Calculated properties

| formula | case | functional | remark | result |
|---|---|---|---|---|
| a bilayer of GaSe-type Ga2SSe (Se-Ga-Ga-S from the bottom) on H-MoTe2 with its upper layer shifted 5/6 of the cell's long diagonal from AbA AbbA stacking | sites lettered from the bottom, anions in capitals, strained to a common lattice, AbA BccB is at 1/3 | r2SCAN+rVV10 | not checked against measurements | energy relative to AbA BccB stacking 45.58 meV per unit cell; spacing of the atomic planes bounding the van der Waals gap 3.826 Å; electrostatic potential difference (vacuum above minus vacuum below) -180.7 mV |
| parallel bilayer of GaS on H-MoTe2 midway between AbA BccB and AbA CaaC stacking | sites lettered from the bottom, anions in capitals, strained to a common lattice | optB86b-vdW | not checked against measurements; sensitive to the choice of valence shells | energy relative to AbA BccB stacking 21.12 meV per unit cell; spacing of the atomic planes bounding the van der Waals gap 3.437 Å |